Calculated properties

| Compound | Space group | System | Functional | Remark | Result |
|---|---|---|---|---|---|
| ordered In0.6Al0.4P0.4Sb0.6 | R3m | - | DFT (PBEsol) | - | lowest ω_opt(Γ) (< 0 if imaginary) 25.71 1/cm |
| SiSbTe3 | P21/m | - | rVV10 | - | lowest ω_opt(Γ) (< 0 if imaginary) 30.80 1/cm |
| Rb2InBiI6 | R3 | at 2 GPa | PET-OMAD-S (machine-learned potential) | doubtful | lowest ω_opt(Γ) (< 0 if imaginary) 12.67 1/cm |
| zinc diphosphide (ZnP2) | Pna21 | - | HSE06 hybrid DFT | - | lowest ω_opt(Γ) (< 0 if imaginary) 86.74 1/cm |
| inverse perovskite Sr3SnO | - | - | DFT-LDA | - | lowest ω_opt(Γ) (< 0 if imaginary) 84.99 1/cm |
| Ba2IrCu | R3m | at 1 GPa | r2SCAN meta-GGA | - | lowest ω_opt(Γ) (< 0 if imaginary) 56.96 1/cm |
| Ac4N2Se3 | C2/m | - | DFT (PBEsol) | - | lowest ω_opt(Γ) (< 0 if imaginary) 53.88 1/cm |
| ordered YCuGe0.5Sn0.5 | P-6m2 | on the lattice of La2Cu2GeSn | SevenNet-l3i5 (machine-learned potential) | - | lowest ω_opt(Γ) (< 0 if imaginary) -55.48 1/cm |
| NiCu4 | I4/m | on the lattice of PdCu4 | r2SCAN meta-GGA | - | lowest ω_opt(Γ) (< 0 if imaginary) 138.4 1/cm |
| RbBaBi | P4/nmm | - | PET-OMat-S+D3(BJ) (machine-learned potential) | - | lowest ω_opt(Γ) (< 0 if imaginary) 42.09 1/cm; isotropic average of the lattice thermal conductivity tensor at 300 K 1.102 W m⁻¹ K⁻¹; in-plane (⊥ c) lattice thermal conductivity at 300 K 1.211 W m⁻¹ K⁻¹; κph ∥ c at 300 K 0.883 W m⁻¹ K⁻¹; mean κ_lat of the monoisotopic crystal at T = 300 K 1.103 W m⁻¹ K⁻¹ |
| MgLaNS | P4/mmm | - | DFT-LDA | - | lowest ω_opt(Γ) (< 0 if imaginary) -346.1 1/cm |
| NaGeAs | P63mc | - | DFT (PBEsol) | - | lowest ω_opt(Γ) (< 0 if imaginary) 40.30 1/cm |
| Sr2ZnI6 | C2/m | - | r2SCAN+rVV10 | - | lowest ω_opt(Γ) (< 0 if imaginary) -78.67 1/cm |
| InAl4N3As2 | R3m | on the lattice of InGa4N3As2 | r2SCAN meta-GGA | - | lowest ω_opt(Γ) (< 0 if imaginary) 51.75 1/cm |
| Pb3Sn3SeS5 | Cm | +1.5% biaxial strain in the (100) plane, other dimensions held | HSE06 hybrid DFT | - | lowest ω_opt(Γ) (< 0 if imaginary) 37.13 1/cm |
| Pb2SnSSe2 | P-3m1 | - | PET-MAD-S 1.6 (machine-learned potential) | - | lowest ω_opt(Γ) (< 0 if imaginary) 40.54 1/cm |